Calculated properties

With r2SCAN, we obtain for Rh(SO4)F (space group P-1) a number of electrons in occupied 4d states per Rh atom of 7.2, a normalized first moment of the occupied Rh 4d projected density of states about the VBM of -2.18 eV, a number of electrons in occupied 3p states per S atom of 1.2, a normalized first moment of the occupied S 3p projected density of states about the VBM of -7.75 eV, a number of electrons in occupied 2p states per O atom of 4.8 and a normalized first moment of the occupied O 2p projected density of states about the VBM of -4.59 eV.